Simulation summary

r²SCAN+rVV10 gives YZrSb in P4/nmm an electrons per atom (filled shells, Sb 5p) of 3.7 and a band centre from the Fermi level (filled shells, Sb 5p) of -3.44 eV.
DFT (r2SCAN) gives ZrNiPtZn in F-43m an electrons per atom (filled shells, Zr 4d) of 3.3, a band centre from the Fermi level (filled shells, Zr 4d) of -3.04 eV, an electrons per atom (filled shells, Ni 3d) of 8.9, a band centre from the Fermi level (filled shells, Ni 3d) of -1.97 eV, an electrons per atom (filled shells, Pt 5d) of 9.0 and a band centre from the Fermi level (filled shells, Pt 5d) of -4.05 eV.
DFT (r2SCAN) predicts that ordered Mg0.5Zn0.5In in R-3m has an electrons per atom (filled shells, Zn 3d) of 10, a band centre from the Fermi level (filled shells, Zn 3d) of -7.68 eV, an electrons per atom (filled shells, In 5s) of 1.5, a band centre from the Fermi level (filled shells, In 5s) of -5.24 eV, an electrons per atom (filled shells, In 5p) of 2.6 and a band centre from the Fermi level (filled shells, In 5p) of -3.18 eV.
DFT (r2SCAN) gives Ti3RuSe6 in R-3 an electrons per atom (filled shells, Ti 3d) of 2.8, a band centre from the Fermi level (filled shells, Ti 3d) of -2.84 eV, an electrons per atom (filled shells, Ru 4d) of 7.2, a band centre from the Fermi level (filled shells, Ru 4d) of -2.53 eV, an electrons per atom (filled shells, Se 4p) of 4.5 and a band centre from the Fermi level (filled shells, Se 4p) of -3.93 eV.